Q: What does HSE12 give for Si3GeC4 [Amm2] (remark: doubtful: it includes the strain energy of another functional's geometry)?
A: The mixing energy relative to SiC and GeC in the P42/mnm structure is 10.71 meV atom⁻¹.

Q: What does WC give for ordered Si0.5Ge0.5C [No. 31] (remark: doubtful: it includes the strain energy of another functional's geometry)?
A: The mixing energy relative to SiC and GeC in the P42/mnm structure is 17.07 meV atom⁻¹.